Computed values

| crystal | space group | method | formation energy per atom [eV per atom] |
|---|---|---|---|
| potassium lithium niobium oxide (K₃LiNb₄O₁₂) | P4mm | r²SCAN | -2.8 |
| CuMn₇Si₁₆O₄₀ | P1 | r²SCAN+U | -2.7 |